## ordered Sn0.125Si0.875 (Amm2), -2% biaxial strain in the (001) plane
r²SCAN results
longest Sn–neighbour distance in the first coordination sphere: 2.515 Å
out-of-plane strain ε_⊥ for the (001) orientation: 1.495 %

## Rh5PtB6 (R32)
GGA-PBEsol results
E_f: -0.4 eV/atom

## SnAs2S2Te2 (I-4m2)
GGA-PBE results
calculated density: 5.424 g/cm^3
average nearest-neighbor distance: 2.728 Å
lattice constant a: 5.825 Å
c lattice constant: 10.61 Å
average of the 6 shortest interatomic distances from the As site: 2.854 Å

## β-Sn3N4 (P63/m)
r²SCAN results
remark: doubtful
hole conductivity effective mass (directional harmonic mean): 2.594 m_e

## Al3Sn (Pm-3n)
r²SCAN results
remark: doubtful: it includes the strain energy of another functional's geometry
E_f: 0.3 eV/atom

## copper gallium disulfide (P3m1)
GGA-PBE results
D(E) averaged from about 0.2 eV below to about 0.2 eV above E_F: 0.127 states/eV per atom

## Cd4Be2S3Se3 (P3m1)
rSCAN results
CBM effective mass: 0.19 m_e

## ordered Sn0.75Ge0.25O (Cm), at 1.5 GPa
optB88-vdW results
computed bandgap energy: 1.4 eV

## Cu2TaNbO6 (R3)
MACE-MPA-0 (machine-learned potential) results
remark: doubtful
lowest zone-center optical phonon frequency (negative if imaginary): -37.99 cm-1

## Mn2AuZn (P4/mmm)
revTPSS results
remark: not the ground state
total magnetic moment per atom: 2.0 μB per atom

## Al2B4N5As (P3m1)
r²SCAN+D4 results
computed bandgap energy: 0.0 eV

## ordered W0.5Mo0.5S2 (Pmma), at 3 GPa
PBE+D3(BJ) results
lattice constant a: 11.74 Å
unit cell dimension b: 3.127 Å
c lattice constant: 5.417 Å
calculated density: 6.813 g/cm^3
average nearest-neighbor distance: 2.393 Å
minimum distance from S to its nearest neighbors: 2.391 Å

## ordered Ga0.5Al1.5O3 (R3), -0.75% biaxial strain in the (0001) plane
DFT-LDA results
lowest zone-center optical phonon frequency (negative if imaginary): 225.9 cm-1

## Cd3Pb3S5Se (P3m1)
GGA-PBEsol results
E_f: -0.4 eV/atom

## L12 TiPd3
SevenNet-l3i5 (machine-learned potential) results
G_H: 58.69 GPa
Young's modulus (Voigt–Reuss–Hill average): 158.0 GPa
elastic tensor component C11: 231.7 GPa
elastic tensor component C12: 140.1 GPa
elastic tensor component C44: 69.24 GPa
Poisson's ratio (Voigt–Reuss–Hill average): 0.346

## CuPt-type In0.5Ga0.5As
r²SCAN results
lowest zone-center optical phonon frequency (negative if imaginary): 51.67 cm-1